DFT results

crystal, space group, case, functional, remark, result, experimental value
ordered ZnSe0.5Te0.5, P3m1, -, PBEsol+U, doubtful, mean electronic relative permittivity 7.586; long-wavelength refractive index (mean over directions) 2.754, -
GaAl2K, F-43m, -, PET-MAD-S 1.6 (machine-learned potential), without LO-TO splitting, top optical phonon 233 cm⁻¹, -
SnBaP2O8, C2/m, -4.5% uniaxial strain along [010], r²SCAN, without LO-TO splitting, top optical phonon 1200 cm⁻¹, -
ZrO2, P42/nmc, -1.5% uniaxial strain along [001], PBEsol, -, lowest optical phonon at the zone centre (negative if imaginary) 132.6 cm⁻¹, -
AgNiSi4, P4/mmm, -2% biaxial strain in the (001) plane, PBEsol, -, "density of states within about 0.2 eV of the Fermi level 0.386 states/eV per atom; energy relative to the unstrained cell 4.258 meV/atom; mean in-plane stress, positive in tension -1.831 GPa", -
ordered Li0.5Na0.5Cl, R-3m, at 9 GPa, r²SCAN, -, volume 16.0 Å³ per atom, -
Mn4CaO8, R-3m, -, MS2, -, density of states within about 0.4 eV of the Fermi level 0.191 states/eV per atom; spin polarisation near the Fermi level -100 %; largest spin moment on one atom 2.301 μB, -
NbBa2ScO6, P4/mmm, -, PBE, -, energy of formation -3.10 eV per atom, -
SnGeO4, C2/m, -, PBEsol, -, volume 20.4 Å³ per atom, -
Sc2GeSnO7, Cm, -, r²SCAN, -, mean distance from the Sn site to its 4 nearest neighbours 1.961 Å, -
MgSn2ZnO4, Pmmm, on the lattice of MgCu2ZnO4, PBEsol, -, density of states within about 0.2 eV of the Fermi level 0.287 states/eV per atom, -
ordered Hf0.5Zr0.5N, P-6m2, -2% uniaxial strain along [0001], PBEsol, -, "density of states within about 0.4 eV of the Fermi level 0.234 states/eV per atom; energy relative to the unstrained cell 7.613 meV/atom; uniaxial stress, positive in tension -10.66 GPa", -
ordered In0.5Ga0.5Sb, P3m1, at 3 GPa, PBE, -, volume 31.5 Å³ per atom, -
MoNb, Cmmm, -, r²SCAN, -, volume 16.7 Å³ per atom, -
ordered KTa0.5Nb0.5O3, Fm-3m, -, MACE-MPA-0 (machine-learned potential), without LO-TO splitting, top optical phonon 863 cm⁻¹, -
TaAs, I4_1md, "-2.25% biaxial strain in the (001) plane, other dimensions held", LDA, -, mean distance to the nearest neighbour 2.544 Å; shortest distance from Ta to its first shell of neighbours 2.544 Å; longest distance from Ta to its first shell of neighbours 2.545 Å, -
HfSiC2, R3m, -, PET-OMat-S+D3(BJ) (machine-learned potential), -, elastic constant C44 12.25 GPa, -
Al2PAs, P-4m2, -, GW (G₀W₀@PBE), -, calculated smallest direct gap 2.143 eV, -
WTiO5, I4mm, -, vdW-DF, doubtful, hole mass (harmonic mean over directions) 1.539 m_e, -
CdAl13Co2, Amm2, -, PBE, -, density of states within about 0.4 eV of the Fermi level 0.423 states/eV per atom, -
HAlO2, -, "nanosheet, -1.2% uniaxial strain in its plane, at right angles to a shortest lattice vector", PBEsol, -, electron affinity 1.40 eV, -
TiO2, P3_221, -1.6% uniaxial strain along [1-100], PBEsol+U, -, mean electron mass 1.40 electron masses, "unstrained TiO2 (anatase, I41/amd): electron mass 1 m_e (approximate)"
MoReO6, P4/mmm, -, PBE, -, density 5.699 g/cm³; mean distance to the nearest neighbour 1.892 Å; lattice constant a 5.383 Å; lattice constant c 3.802 Å; mean distance from the Re site to its 6 nearest neighbours 1.891 Å, -
KCuIn, F-43m, -, PBE, -, density of states within about 0.2 eV of the Fermi level 0.575 states/eV per atom; mean Fermi velocity 6.155 10⁵ m/s, -